Simulation summary

MnV$_5$O$_6$ in Pmm2 by r2SCAN+U → E$_f$ -2.10 eV atom⁻¹